Simulation summary

| Compound | Case | Method | Remark | Co 2p3/2 BE (vs. E_F, one-point calibration to experiment) [eV] |
|---|---|---|---|---|
| adsorbate-free Co (0001) facet | surface Co atom (bonded to 9 Co, and to Cl of the adsorbate; level with the adsorbate-free surface's top heavy atom; one of 6 alike) beside reacted MoOCl4 (split into Cl2MoO (on Co) and 2 × Cl (on Co)), areal coverage of 1.19 per square nanometer | RPBE ΔSCF on r²SCAN+rVV10 geometries | its lab check passed, but had no case like this; its calibration, in a metal, may not carry over; other products may be lower; about the mean of a spin-split line | 778.09 |
| adsorbate-free CoSi2(111) cut to expose an intact Si-Co-Si sandwich layer | surface Co atom (bonded to H and 7 Si; 0.5 Å below the adsorbate-free surface's top heavy atom) beside reacted HI (split into I (on Co and Si) and H (on Co)), areal coverage of 0.91 per square nanometer | PBEsol ΔSCF on r²SCAN+rVV10 geometries | its lab check passed, but had no case like this; its calibration, in a metal, may not carry over; other products may be lower | 778.55 |